Simulation summary

crystal	symmetry	case	functional	remark	highest optical phonon frequency at Γ [cm^-1]
hexagonal KTaSe$_2$	No. 194	-	GGA-PBEsol	without LO-TO splitting	267
tetragonal NbNi$_2$Al	No. 123	-	PET-OMat-S (machine-learned potential)	without LO-TO splitting	316
Ca2PtNi3	R-3m	-	HISS	without LO-TO splitting	239
tetragonal CrPt$_4$Zn	No. 123	-	HSE06 hybrid DFT	not the ground state; doubtful; without LO-TO splitting	281
triclinic C$_{10}$H$_8$Br$_2$Cl$_2$N$_2$Pt	No. 2	-	PET-MAD-S 1.6+D3(BJ) (machine-learned potential)	without LO-TO splitting	3209
tetragonal Sc$_5$Co$_4$Cu	No. 123	-	SevenNet-0 (machine-learned potential)	without LO-TO splitting	243
monoclinic C$_{12}$H$_9$NOS$_2$	No. 14	at a pressure of 2 GPa	HSE06+D3(BJ)	without LO-TO splitting	3323
monoclinic TiPtS$_3$Se	No. 6	-	rev-vdW-DF2	without LO-TO splitting	420